{"compound": "amorphous InGaZnO4 (cooled at 3 K/ps)", "system": "O atom (bonded to 1 In, 2 Ga and 1 Zn; 3.76 Å from the defect) at an O vacancy (charge 0; the missing O was bonded to 3 Ga; nearest metals Ga at 1.7 Å, Ga at 1.9 Å, Ga at 2.4 Å, Ga at 2.8 Å and Zn at 3.3 Å)", "method": "r²SCAN", "remark": "such values missed their lab check; a learned potential made the glass", "electric quadrupole coupling constant C_Q of the O-17 nucleus [MHz]": -3.58, "asymmetry η_Q of the quadrupole coupling tensor": 0.46}